First-principles data

HSE06 ΔSCF on r2SCAN+rVV10 geometries gives a C atom (in C9H21HfO3; bonded to H, O and 2 C; one of 3 alike) of the adsorbed product of the step O-H* + Hf(OiPr)4 → O-Hf(OiPr)3* + iPrOH on α-cristobalite SiO2(101) with 4.9 single silanols per nm² (coverage 0.61 per nm²) (remark: its lab check passed, but had no case like this; the product may have lower forms) a C 1s binding energy (referenced to the vacuum level of the adsorbate-free surface, calibrated to one measured line) of 291.92 eV.